First-principles data

Hf-W-Ga compound HfWGa (Imma) / DFT-PBEsol / intrinsic resistivity at 300 K 28.5 uOhm cm
Sc-Rh-Au compound ScRhAu₂ (I4/mmm) / DFT-PBEsol / intrinsic resistivity at 300 K 13.8 uOhm cm
Y-Cu-Zn compound Y₂Cu₃Zn (Cm) / DFT-r2SCAN / intrinsic resistivity at 300 K 40.6 uOhm cm
La-Ag-Ni-Zn compound LaAgNiZn (R3m), in the LaRhNiZn lattice / DFT-PBEsol / intrinsic resistivity at 300 K 22.5 uOhm cm
PtSnSb (Pmn21) / DFT-PBEsol / intrinsic resistivity at 300 K 20.5 uOhm cm
cobalt tin silicide (CoSnSi) (F4̄3m) / DFT-r2SCAN (remark: doubtful: two programs disagree under PBEsol) / intrinsic resistivity at 300 K 13.8 uOhm cm
tantalum tungsten vanadium carbide (TaWV₂C₄) (P3m1) / DFT-PBEsol (remark: doubtful) / intrinsic resistivity at 300 K 72.0 uOhm cm
hafnium tantalum niobium carbide (Hf₂TaNbC₄) (P2/m) / DFT-PBEsol / intrinsic resistivity at 300 K 16.8 uOhm cm